Simulation summary

With ωB97M-V//ωB97X-D3(BJ), we obtain for gaseous Co(CF3)(CO)3 (name: tricarbonyl(trifluoromethyl)cobalt) (remark: a ground state's spin is unsure) a Co(3d) character of the hole left by vertical ionisation of 88 %, a Co(4s) character of the hole left by vertical ionisation of 8 % and a r_rms of the orbital vacated on vertical ionisation of 0.9 Å.
With ωB97M-V//ωB97X-D3(BJ), we obtain for gaseous CoCp(chd) (name: (1,3-cyclohexadiene)(cyclopentadienyl)cobalt) a Co(3d) character of the hole left by vertical ionisation of 87 %, a C(2p) character of the hole left by vertical ionisation of 9 % and a r_rms of the orbital vacated on vertical ionisation of 1.1 Å.